Computed values

With optB86b-vdW, we obtain for Ga1 In2 Zr3 [P4/mmm, #123] a theoretical band gap of 0.0 eV.
With DFT-PBEsol, we obtain for Bi1 Eu2 Sb2 [Immm, #71] (under uniaxial strain of +2% in the [010] direction) a magnetic moment of 2.7 μB per atom.
Calculations on C1 Cu1 N1 O1 [P2_1/m, #11] (+1.5% (001) biaxial strain, out-of-plane dimension fixed) with rev-vdW-DF2 (remark: doubtful: it relaxed to a cell whose proportions differ from the given one's by over 8%) yield a hole mass (harmonic mean over directions) of 1.790 m_e, an energy relative to the unstrained cell of 0.201 meV/atom and a mean in-plane stress, positive in tension of 0.476 GPa.
With DFT-r2SCAN, we obtain for Ta4InGa [C2/m] a volume of 18 Å³ per atom.
Calculations on Ca2 Hf1 Ir4 Nb3 [C222, #21] with HSEsol yield a density of states within about 0.2 eV of the Fermi level of 0.277 states/eV per atom.
Calculations on Co1 Ga2 Ir1 [P4/mmm, #123] with r²SCAN+SOC yield a density of states within about 0.2 eV of the Fermi level of 0.299 states/eV per atom, a largest spin moment on one atom of 0.802 μB and a largest orbital moment on one atom, in size of 0.027 μB.
Calculations on RuIn2 [P4/mmm] with vdW-DF-cx yield a volume of 21 Å³ per atom.
With PET-OMat-S (machine-learned potential), we obtain for B1 C1 Fe1 Hf1 [P4/nmm, #129] (remark: not the ground state) an elastic constant C44 of 97.10 GPa, a Poisson's ratio (Hill average) of 0.267, a longitudinal speed of sound in a polycrystal of 6.021 km/s, a transverse speed of sound in a polycrystal of 3.396 km/s and an elastic Debye temperature of 512.0 K.
Calculations on 1T-NbS2 [P-3m1, #164] with HLE17 yield a density of states within about 0.2 eV of the Fermi level of 0.698 states/eV per atom and a mean Fermi velocity of 3.793 10⁵ m/s.
Calculations on HfW3N2 [P4mm] with DFT-r2SCAN yield a density of states within about 0.2 eV of the Fermi level of 0.301 states/eV per atom, a shear modulus (Hill average) of 171.5 GPa, a Young's modulus (Hill average) of 436.1 GPa, an elastic constant C11 of 544.1 GPa, an elastic constant C12 of 233.5 GPa and an elastic constant C13 of 189.8 GPa.
Calculations on Br1 Cl1 O6 Tl2 [R3m, #160] with BLYP yield a volume of 21 Å³ per atom.
Calculations on F1 N1 Sr2 [Fd-3m, #227] with SevenNet-l3i5+D3(BJ) (machine-learned potential) yield a lowest optical phonon at the zone centre (negative if imaginary) of 90.19 cm⁻¹.